Calculated properties

* cadmium(II) iodide (P3̄m1), tellurium replacing iodine (TeI) (site 2 of 5), sublattice concentration 1/30: r²SCAN+rVV10 net spin magnetic moment per cell 1 Bohr magnetons, max. atomic spin moment ms 0.486 Bohr magnetons
* Ti3N (R-3c), (10-10) surface, 4.4 Å film: HSE06 hybrid DFT vacuum work function 3.26 eV
* CuSnBiTe₃ (P2₁/m): r2SCAN meta-GGA volume per atom 32.0 A^3/atom
* Cu₂InAlTe₄ (I4̄2m): PET-OMAD-S (machine-learned potential) (remark: without LO-TO splitting) highest Γ-point phonon frequency 319 cm⁻¹
* Ag2InSe2S (Cc), (010) surface, 12.5 Å film: r2SCAN meta-GGA vacuum work function 5.92 eV
* Sb₈Te₃ (C2/m): r²SCAN+rVV10 DOS within ~0.4 eV of EF 0.159 states/eV per atom
* (100) PtPd₆Au₂ surface (C2/m), 12.5 Å thick film: HSE06 hybrid DFT calculated E_gap 0.00 eV
* Y5HfP6 (C2/m), As substituting for P (site 1 of 2), 1 in 18: r²SCAN+SOC DOS within ~0.4 eV of EF 0.172 states/eV per atom
* Ru6CuRhAl16 (C2/m): DFT (PBEsol) volume per atom 13.8 A^3/atom
* MgSc₂CSb (P4/mmm), neutral magnesium-on-scandium antisite defect (MgSc), 30-atom simulation cell, with respect to the elemental phases: DFT (PBEsol) formation energy E_f 0.96 eV
* (112̄0) MgSc₂MnO₆ surface (R3̄), 7.9 Å thick film: DFT (PBEsol) magnetization M 0.30 μB per atom
* Ti3Pt4Si4 (C2/m), As substituting for Si (next to 6 Pt and 3 Ti), 1 in 12: DFT (PBEsol) ΔE_sub 1.49 eV